crystal & symmetry & case & theory & surface energy [J/m²] \\
\hline
NbO$_6$Ti$_2$ & P-31m & (10-11) facet & r2SCAN meta-GGA & 0.90 \\
Cd$_5$Se$_4$Te & I-4 & (210) facet & r²SCAN+rVV10 & 0.45 \\
LaMn2PN & Cmcm & (132) surface & r2SCAN meta-GGA & 1.40 \\
cyanogen & Pbca & (012) facet & r2SCAN meta-GGA & 0.05 \\